{"compound": "CuCrS₂", "space_group": "R3̄m", "method": "DFT (PBE)", "electron effective mass m* [m0]": 0.82}
{"compound": "TaNbN2", "space_group": "P-6m2", "method": "r2SCAN meta-GGA", "remark": "doubtful: it includes the strain energy of another functional's geometry", "E_rel (reference: Amm2 ordering, 58% unlike pairs) [meV per atom]": -1.285}
{"compound": "Fe6ZnGe", "space_group": "P2/m", "method": "DFT-LDA", "total magnetic moment per atom [μB/atom]": 1.70}
{"compound": "L12 NbRu₃", "method": "DFT (PBEsol)", "lattice parameter a [Å]": 3.851, "volumetric mass density [g/cm³]": 11.52, "avg. NN distance rNN [Å]": 2.723}
{"compound": "vacancy-ordered double perovskite Cs₂TiCl₆", "system": "at 6 GPa", "method": "DFT (PBE)", "electron effective mass m* [m0]": 2.07}
{"compound": "Ca₃HfZr₂O₉", "space_group": "Cmmm", "method": "DFT (PBE)", "E_f [eV atom⁻¹]": -3.21}
{"compound": "Ga2PAs", "space_group": "Pmn21", "method": "DFT-LDA", "remark": "doubtful", "electron effective mass m* [m0]": 0.07}
{"compound": "CoAg₂Cu₅", "space_group": "P3m1", "system": "-1.5% [11̄00] uniaxial strain", "method": "WC", "volume per atom [A^3/atom]": 12.8}
{"compound": "HfTiN₂", "space_group": "Pmmn", "system": "under biaxial strain of -1% in the (001) plane", "method": "DFT (PBE)", "d_max from N to its first coordination shell [Å]": 2.270, "out-of-plane strain ε⊥ for the (001) orientation [%]": 0.681}
{"compound": "MoRu2Ni2Al4", "space_group": "P3m1", "method": "r2SCAN meta-GGA", "volumetric mass density [g/cm³]": 6.227, "avg. NN distance rNN [Å]": 2.406, "lattice parameter a [Å]": 3.951, "cell parameter along the c axis [Å]": 10.32, "average distance from the Ni site to its 8 nearest neighbors [Å]": 2.439}
{"compound": "1T-PtSe₂", "space_group": "P3̄m1", "system": "under biaxial strain of -1% in the (0001) plane", "method": "DFT-LDA", "DOS within ~0.2 eV of EF [states/eV per atom]": 0.249, "average band velocity magnitude at EF [10⁵ m/s]": 4.860, "energy relative to the unstrained structure [meV per atom]": 2.740, "direction-averaged in-plane stress σip (positive for tension) [GPa]": -2.164}
{"compound": "LaScIn₆", "space_group": "P4/mmm", "system": "under biaxial strain of +2.4% in the (001) plane", "method": "DFT (PBEsol)", "lattice parameter a [Å]": 4.710, "cell parameter along the c axis [Å]": 8.948, "volumetric mass density [g/cm³]": 7.300, "avg. NN distance rNN [Å]": 3.205, "smallest first-neighbour distance of indium [Å]": 3.163, "d_max from In to its first coordination shell [Å]": 3.336}
{"compound": "sanmartinite (ZnWO₄)", "system": "-1% [010] uniaxial strain", "method": "DFT (PBE)", "remark": "doubtful", "mh* (harmonic average over directions) [m0]": 1.657}
{"compound": "Ag₆CTe", "space_group": "P6̄m2", "method": "LAK", "DOS within ~0.2 eV of EF [states/eV per atom]": 0.232}
{"compound": "Rb2In2V2O7", "space_group": "P-31m", "method": "r2SCAN meta-GGA", "total magnetic moment per atom [μB/atom]": 0.31}
{"compound": "PC₂N", "space_group": "P222₁", "method": "DFT (PBEsol)", "E_f [eV atom⁻¹]": 0.81}